formula & space group & system & method & remark & result & observed \\
\hline
GdTaO$_{4}$ (gadolinium tantalate) & P2/c & substitutional iridium on the tantalum site, sublattice concentration 1/4 & GGA-PBEsol & - & length of lattice vector a 5.142 angstrom; length of lattice vector b 5.490 angstrom; lattice parameter c 5.341 angstrom; ⟨d⟩ from the doped site to its 6 NNs 1.982 angstrom; per-atom volume change ΔV/V$_{0}$ 0.220 % & - \\
HfSSe & Cm & 2D slab, layer count 2 & vdW-DF3-opt2 & - & cleaving energy 0.34 J m⁻² & - \\
Ba3Ru4Ga4 & I-43m & - & GGA-PBEsol & - & Hill shear modulus 29.29 GPa; Hill-averaged Young's modulus 77.92 GPa; elastic stiffness c11 101.0 GPa; elastic stiffness c12 64.20 GPa; elastic stiffness c44 39.97 GPa & - \\
LaTi2O6 & I-42m & Sr substituting for La, 1 in 4 & vdW-DF-C09 & - & near-Fermi-level density of states (DOS, window half-width ≈ 0.4 eV) 0.483 states/eV per atom & - \\
Pt$_{3}$Rh$_{2}$ & I4/mmm & (110) surface plane, slab thickness = 7.7 Å & LDA & - & theoretical band-gap energy 0.00 eV & - \\
Al$_{2}$InVSr$_{2}$S$_{8}$ & P$\bar{4}$2m & - & r²SCAN & - & average volume per atom 24.9 A^3/atom & - \\
Mo2Ru3Ni & P3m1 & (11-20) surface, 4.1 Å film & r²SCAN+rVV10 & - & work function φ 4.30 eV & - \\
RhLaMgSi$_{2}$ & I$\bar{4}$m2 & - & LDA & - & near-Fermi-level density of states (DOS, window half-width ≈ 0.2 eV) 0.438 states/eV per atom & - \\
MgCd2S2Se & Imm2 & (100) surface, 6.2 Å film & mTASK & - & theoretical E$_{g}$ (direct) 3.631 eV & - \\
Co$_{2}$Si (dicobalt silicide) & Pnma & - & r²SCAN & - & net magnetization 0.51 Bohr magnetons per atom & - \\
Al$_{2}$In$_{3}$P$_{4}$As & Imm2 & - & r²SCAN & - & ΔE$_{f}$ -0.50 eV atom⁻¹ & - \\
SnRhZr$_{6}$ & Pm$\bar{3}$ & substitutional gold on the rhodium site, sublattice concentration 1/4 & LDA & - & near-Fermi-level density of states (DOS, window half-width ≈ 0.4 eV) 1.083 states/eV per atom & - \\
In2GaAs3 & Pm & C substituting for As (site 3 of 6), 1 in 12 & LDA & doubtful: it includes the strain energy of another functional's geometry & energy of substitution 3.02 eV & - \\
La$_{5}$PAs$_{4}$ & Immm & - & GGA-PBEsol & - & near-Fermi-level density of states (DOS, window half-width ≈ 0.2 eV) 0.118 states/eV per atom; Hill shear modulus 42.78 GPa; Hill-averaged Young's modulus 107.2 GPa; polycrystalline Poisson's ratio ν (Hill average) 0.253; polycrystalline longitudinal sound velocity 4.626 km/s; speed of sound (shear waves, polycrystal) 2.659 km/s & - \\
CaBaLi$_{2}$P$_{2}$ & C2/m & - & SevenNet-0 (machine-learned potential) & - & average volume per atom 22.4 A^3/atom & - \\
InScYN$_{3}$ & Pmmn & substitutional lead on the indium site, sublattice concentration 1/8 & r²SCAN+rVV10 & - & energy of substitution 2.46 eV & - \\
RuOsTe4 & P2/m & (110) surface, 9.6 Å film & r²SCAN+SOC & doubtful: it includes the strain energy of another functional's geometry & surface energy γ 0.83 J m⁻² & - \\
Pt$_{3}$La$_{3}$Ge & P$\bar{1}$ & (010) surface plane, slab thickness = 10.9 Å & r²SCAN & - & work function φ 2.56 eV & - \\
VNbO$_{5}$ & Pnma & substitutional tantalum on the niobium site, sublattice concentration 1/4 & r²SCAN & doubtful & energy of substitution -0.80 eV & - \\
BiSnSr$_{2}$O$_{6}$ & Fm$\bar{3}$m & - & TPSS & - & ΔE$_{f}$ -1.99 eV atom⁻¹ & - \\
Bi2O2S & Pnnm & (100) surface, 5.7 Å film & HSE & - & theoretical E$_{g}$ (direct) 2.304 eV & - \\
Zn$_{9}$Cu$_{3}$Mg & P$\bar{1}$ & - & r²SCAN & - & near-Fermi-level density of states (DOS, window half-width ≈ 0.4 eV) 0.272 states/eV per atom & - \\
Pt$_{5}$RhTa$_{6}$ & Immm & neutral rhodium on the tantalum site (next to 6 Pt, 2 Rh and 4 Ta), 36 atoms per supercell & r²SCAN & - & near-Fermi-level density of states (DOS, window half-width ≈ 0.4 eV) 0.571 states/eV per atom & - \\
Cd$_{5}$MgS$_{2}$Te$_{4}$ & Cm & neutral tellurium monovacancy (site 3 of 4), 24 atoms per supercell & HSE & - & theoretical largest eigenvalue gap in the neighborhood of the Fermi level 1.483 eV; theoretical E$_{gap}$ (HOMO-LUMO) 1.483 eV & - \\
Ca2HFBr2 & P-4m2 & - & SevenNet-0+D3(BJ) (machine-learned potential) & - & elastic stiffness c44 22.71 GPa; polycrystalline Poisson's ratio ν (Hill average) 0.257; polycrystalline longitudinal sound velocity 3.766 km/s; speed of sound (shear waves, polycrystal) 2.153 km/s; θ$_{D}$ from elastic constants 265.4 K & - \\
layered perovskite potassium tetrafluorozincate & - & substitutional chlorine on the fluorine site (6-fold site), sublattice concentration 1/20 & GGA-PBEsol & - & theoretical largest eigenvalue gap in the neighborhood of the Fermi level 4.181 eV; theoretical E$_{gap}$ (HOMO-LUMO) 4.181 eV & - \\
spinel magnesium orthogermanate & - & substitutional bromine on the oxygen site, sublattice concentration 1/32 & SCAN & - & theoretical largest eigenvalue gap in the neighborhood of the Fermi level 2.326 eV; theoretical E$_{gap}$ (HOMO-LUMO) 0.617 eV & Mg2GeO4 (spinel, Fd-3m): optical gap = 5.1 eV (film, spectroscopic ellipsometry) \\
NbCs$_{2}$Cl$_{4}$I$_{2}$ & I4/mmm & neutral niobium monovacancy, 36-atom cell, chemical potentials of the pure elements & r²SCAN & - & E$_{form}$ 5.40 eV & - \\
Ce2SeF4 & R-3m & (10-11) surface, 10.5 Å film & SevenNet-l3i5+D3(BJ) (machine-learned potential) & - & surface energy γ 1.02 J m⁻² & - \\
Pt$_{2}$Rh & I4$_{1}$/amd & (001) surface plane, slab thickness = 17.4 Å & GGA-PBEsol & - & surface energy γ 2.57 J m⁻² & - \\
Zr5TaZn4 & P4/mmm & (110) surface, 4.7 Å film & r²SCAN+D3(BJ) & - & surface energy γ 2.07 J m⁻² & - \\
In$_{5}$ZnMg$_{4}$ & P$\bar{1}$ & - & r²SCAN & - & near-Fermi-level density of states (DOS, window half-width ≈ 0.4 eV) 0.360 states/eV per atom & - \\